{"formula": "monoclinic hafnium oxide", "sg": "#14", "case": "(Lu_Hf–Ta_Hf) defect complex, charge -1, spin 1/2, about C1 symmetry, nucleus: Hf with 7 O at 2.06 to 2.25 Å, 3.43 Å from the atom with the most spin", "xc": "PBEsol on HSE06 geometries", "net spin within the atom's Voronoi cell [electrons]": 0.020}
{"formula": "4H-silicon carbide", "case": "Cd_Si, 4H polytype, charge -1, spin 1/2, on the hexagonal site of Si, about C1 symmetry, nucleus: C with 4 Si at 1.87 to 1.89 Å, 6.41 Å from the atom with the most spin", "xc": "r2SCAN on HSE06 geometries", "net spin within the atom's Voronoi cell [electrons]": 0.051}